Computed values

Within r²SCAN, K3PuF6 (No. 14) is found to have a spacing between the uppermost valence band and the next one of like spin of 0.00 eV. Within r²SCAN+rVV10, PbAm3I8 (No. 156) is found to have an average Pb Bader charge of 1.00 e, an average Am Bader charge of 1.39 e and an average I Bader charge of -0.65 e. Y2Fe3Ir (No. 194) was studied in r²SCAN, where its EFG tensor eigenvalue V_zz for Y equals -1.04 ×10²¹ V/m², its quadrupole asymmetry parameter for yttrium equals 0.00, its EFG tensor eigenvalue V_zz for Fe equals -4.93 ×10²¹ V/m² and its quadrupole asymmetry parameter for iron equals 0.50. Within r²SCAN+rVV10, Zn4Te3Se (No. 215) is found to have a calculated hydrostatic deformation potential of the lowest direct gap (dE/d ln V) of -3.21 eV and an inverse volume compressibility of 55.4 GPa. Within HSE06, RbAmO2(CO3) (P63/mmc) is found to have a calculated direct band gap of 2.53 eV. La8RuRhPt2 (No. 10) was studied in r²SCAN, where its DOS at E_F equals 0.78 per eV per atom. VWCo6 (No. 187) was studied in r²SCAN, where its average spin moment per V atom including induced moments equals 0.95 Bohr magnetons. BiMo2S2 (No. 11) was studied in r²SCAN, where its per-atom electron population of the occupied Bi(6s) states equals 1.7, its occupied Bi 6s band center relative to the Fermi level equals -11.27 eV, its per-atom electron population of the occupied Bi(6p) states equals 3.3, its occupied Bi 6p band center relative to the Fermi level equals -2.98 eV, its per-atom electron population of the occupied Mo(4d) states equals 5.3 and its occupied Mo 4d band center relative to the Fermi level equals -3.19 eV.